With r²SCAN, we obtain for the (100) surface of KSr2Si3O8(OH) (P-1) a surface energy per unit area of 0.60 J/m2.